Task: estimate the r2SCAN+rVV10 with HSE06 band edges result for Ir (100) on top of CaSe (100) (remark: this method failed a lab check: a barrier's change between two metals on one substrate).
Answer: electron barrier 0.90 eV and hole barrier 1.95 eV

Task: estimate the r2SCAN with HSE06 band edges result for a V3Ge contact on SiGe (100).
Answer: electron barrier 0.62 eV and hole barrier 0.42 eV

Q: What does r2SCAN+rVV10 with HSE06 band edges give for I4/mmm Pt2Si(112) on F-43m InSb(110) (remark: this method failed a lab check: a barrier's change between two metals on one substrate)?
A: The electron barrier is -0.27 eV and the hole barrier is 0.36 eV.

Q: What does r²SCAN give for Ga substituting for Si at the TiN(001)/Si(001) interface (1.35×10¹⁴ per cm²) (remark: an idealized interface; this method failed its lab check)?
A: The electron barrier is 0.66 eV and the hole barrier is 0.12 eV.

Task: estimate the r2SCAN with HSE06 band edges result for a NbGe2 contact on Si (111).
Answer: electron barrier 0.53 eV and hole barrier 0.59 eV

Q: What does r2SCAN+rVV10 with HSE06 band edges give for MoC (11-20) on top of MgSiN2 (100) (remark: this method failed a lab check: a barrier's change between two metals on one substrate)?
A: The electron barrier is 2.59 eV and the hole barrier is 3.00 eV.

Task: estimate the r2SCAN+rVV10 with HSE06 band edges result for LaZn (100) on top of TaVO5 (100) (remark: this method failed a lab check: a barrier's change between two metals on one substrate).
Answer: electron barrier 0.07 eV and hole barrier 3.43 eV

Q: What does r2SCAN+rVV10 with HSE06 band edges give for fluorite-structured CaF2 (111) covered by La (111)?
A: The electron barrier is 2.01 eV.